| Crystal | Symmetry | System | measured | Method | Result |
|---|---|---|---|---|---|
| Si4CSn3 | Pmm2 | -1% biaxial strain in the (001) plane | - | r²SCAN | lattice constant a 3.893 Å; lattice constant b 7.910 Å; lattice constant c 5.635 Å; density 4.598 g/cm³; mean distance to the nearest neighbour 2.251 Å; shortest distance from Si to its first shell of neighbours 1.920 Å |
| Pb2ZrSnO6 | Pmm2 | - | - | GGA-PBEsol | lattice constant a 4.123 Å; lattice constant b 5.795 Å; lattice constant c 5.900 Å; density 8.485 g/cm³; mean distance to the nearest neighbour 2.103 Å |
| indium monoselenide | - | 2D slab | - | r²SCAN | lattice constant a 4.035 Å; mean distance to the nearest neighbour 2.651 Å; height between the outermost atoms 5.329 Å |
| CaIn5O8 | F-43m | at 15 GPa | - | r²SCAN | lattice constant a 9.027 Å; density 6.702 g/cm³; mean distance to the nearest neighbour 2.129 Å; shortest distance from O to its first shell of neighbours 2.111 Å; longest distance from O to its first shell of neighbours 2.178 Å; change in volume -8.460 % |
| MgBe3Te4 | P-43m | - | - | GGA-PBEsol | lattice constant a 5.832 Å; density 4.703 g/cm³; mean distance to the nearest neighbour 2.502 Å |
| PdAgCuS4 | Imma | at 6 GPa | - | r²SCAN | lattice constant a 6.539 Å; lattice constant b 6.947 Å; lattice constant c 10.79 Å; density 5.506 g/cm³; mean distance to the nearest neighbour 2.317 Å; shortest distance from Ag to its first shell of neighbours 2.378 Å |
| GaAs5Se6Te3 | P3m1 | -3% biaxial strain in the (0001) plane | - | r2SCAN+D3(BJ) | lattice constant a 3.742 Å; lattice constant c 29.12 Å; density 6.117 g/cm³; mean distance to the nearest neighbour 2.653 Å; shortest distance from Te to its first shell of neighbours 2.910 Å; longest distance from Te to its first shell of neighbours 2.922 Å |
| Ga3Al2P2Sb3 | I-4m2 | - | - | r²SCAN | lattice constant a 4.155 Å; lattice constant c 29.37 Å; density 4.523 g/cm³; mean distance to the nearest neighbour 2.508 Å |
| CdCr2VO6 | R3 | R3 order with 75% unlike pairs | - | r²SCAN | lattice constant a 5.118 Å; lattice constant c 13.75 Å; density 5.804 g/cm³; mean distance to the nearest neighbour 1.974 Å |
| MgBi2O6 | P42/mnm | +1% biaxial strain in the (001) plane | unstrained MgBi2O6 (trirutile, P42/mnm): a = 4.826, c = 9.719 Å (X-ray diffraction) | r²SCAN | lattice constant a 4.895 Å; lattice constant c 9.715 Å; density 7.681 g/cm³; mean distance to the nearest neighbour 2.092 Å; shortest distance from Bi to its first shell of neighbours 2.103 Å; longest distance from Bi to its first shell of neighbours 2.128 Å |
| Hg3S2Se | P63mc | - | - | r²SCAN | lattice constant a 4.257 Å; lattice constant c 20.91 Å; density 7.540 g/cm³; mean distance to the nearest neighbour 2.591 Å; shortest distance from S to its first shell of neighbours 2.568 Å; longest distance from S to its first shell of neighbours 2.587 Å |
| Ti4CoCu | P4/mmm | -1% biaxial strain in the (110) plane | - | GGA-PBEsol | lattice constant a 2.928 Å; lattice constant c 9.921 Å; density 6.132 g/cm³; mean distance to the nearest neighbour 2.584 Å; shortest distance from Co to its first shell of neighbours 2.524 Å; longest distance from Co to its first shell of neighbours 2.558 Å |